{"formula": "Na₃HF₂", "sg": "Immm", "case": "+1.6% strain along the [001] axis, no transverse cell relaxation", "xc": "N12-SX", "calculated E_g (direct) [eV]": 6.906}